Calculations on a (110) slab of cubic Ni3Ga3Al4 (Im-3m, cubic) with the study of adsorption in BEEF-vdW (on RPBE's structures) yield a spread of the adsorption energy of H over BEEF-vdW's ensemble of 0.08 eV, a spread of the adsorption energy of CO over BEEF-vdW's ensemble of 0.12 eV and a spread of the adsorption energy of H less that of CO over BEEF-vdW's ensemble of 0.09 eV.
Calculations on a (010) slab of orthorhombic Hf3AlO (Cmcm, orthorhombic) with the study of adsorption in BEEF-vdW (on RPBE's structures) yield a spread of the adsorption energy of H over BEEF-vdW's ensemble of 0.08 eV.
With the study of adsorption in BEEF-vdW (on RPBE's structures), we obtain for the (112) surface of Fe8Co2Si (C2/m) a spread of the adsorption energy of H over BEEF-vdW's ensemble of 0.07 eV, a spread of the adsorption energy of Cl over BEEF-vdW's ensemble of 0.14 eV and a spread of the adsorption energy of H less that of Cl over BEEF-vdW's ensemble of 0.16 eV.
With the study of adsorption in BEEF-vdW (on RPBE's structures), we obtain for a (010) slab of orthorhombic ZrIrSi (Pnma, orthorhombic) (slab: large) a spread of the adsorption energy of H over BEEF-vdW's ensemble of 0.08 eV.
With the study of adsorption in BEEF-vdW (on RPBE's structures), we obtain for a (100) slab of A15 Nb3Os (Pm-3n, cubic) a spread of the adsorption energy of H over BEEF-vdW's ensemble of 0.05 eV.
Calculations on the (001) surface of Mg2Zr2Ag (I4/mmm) with the study of adsorption in BEEF-vdW (on RPBE's structures) yield a spread of the adsorption energy of H over BEEF-vdW's ensemble of 0.14 eV.
With the study of adsorption in BEEF-vdW (on RPBE's structures), we obtain for a (01-12) slab of keithconnite (Pd20Te7) a spread of the adsorption energy of H over BEEF-vdW's ensemble of 0.09 eV, a spread of the adsorption energy of S over BEEF-vdW's ensemble of 0.22 eV and a spread of the adsorption energy of H less that of S over BEEF-vdW's ensemble of 0.15 eV.
Calculations on the (100) surface of NiSi3 (P21/m) with the study of adsorption in BEEF-vdW (on RPBE's structures) yield a spread of the adsorption energy of H over BEEF-vdW's ensemble of 0.13 eV.
With the study of adsorption in BEEF-vdW (on RPBE's structures), we obtain for a (105) slab of tetragonal YSi2 a spread of the adsorption energy of H over BEEF-vdW's ensemble of 0.06 eV, a spread of the adsorption energy of CO over BEEF-vdW's ensemble of 0.15 eV and a spread of the adsorption energy of H less that of CO over BEEF-vdW's ensemble of 0.10 eV.
Calculations on a (01-11) slab of trigonal BaSi2 with the study of adsorption in BEEF-vdW (on RPBE's structures) yield a spread of the adsorption energy of H over BEEF-vdW's ensemble of 0.09 eV, a spread of the adsorption energy of CO over BEEF-vdW's ensemble of 0.24 eV and a spread of the adsorption energy of H less that of CO over BEEF-vdW's ensemble of 0.17 eV.
With the study of adsorption in BEEF-vdW (on RPBE's structures), we obtain for a (01-12) slab of rhombohedral Zr3N2 (R-3c, rhombohedral) a spread of the adsorption energy of H over BEEF-vdW's ensemble of 0.07 eV.
With the study of adsorption in BEEF-vdW (on RPBE's structures), we obtain for a (110) slab of tetragonal NbPt8 (I4/mmm, tetragonal) a spread of the adsorption energy of H over BEEF-vdW's ensemble of 0.08 eV, a spread of the adsorption energy of S over BEEF-vdW's ensemble of 0.21 eV and a spread of the adsorption energy of H less that of S over BEEF-vdW's ensemble of 0.19 eV.
Calculations on the (011) surface of NaZnGe (Imm2) with the study of adsorption in BEEF-vdW (on RPBE's structures) yield a spread of the adsorption energy of H over BEEF-vdW's ensemble of 0.09 eV, a spread of the adsorption energy of CO over BEEF-vdW's ensemble of 0.12 eV and a spread of the adsorption energy of H less that of CO over BEEF-vdW's ensemble of 0.12 eV.
Calculations on a (131) slab of monoclinic HfZr5C5 (Cm, monoclinic) (slab: large) with the study of adsorption in BEEF-vdW (on RPBE's structures) yield a spread of the adsorption energy of H over BEEF-vdW's ensemble of 0.13 eV.
With the study of adsorption in BEEF-vdW (on RPBE's structures), we obtain for a (31-2) slab of monoclinic Hf2Ti3C4 (C2/m, monoclinic) (slab: large) a spread of the adsorption energy of H over BEEF-vdW's ensemble of 0.12 eV.
With the study of adsorption in BEEF-vdW (on RPBE's structures), we obtain for a (104) slab of tetragonal Fe3CoAl4 (P4/mmm, tetragonal) a spread of the adsorption energy of H over BEEF-vdW's ensemble of 0.06 eV, a spread of the adsorption energy of S over BEEF-vdW's ensemble of 0.15 eV and a spread of the adsorption energy of H less that of S over BEEF-vdW's ensemble of 0.12 eV.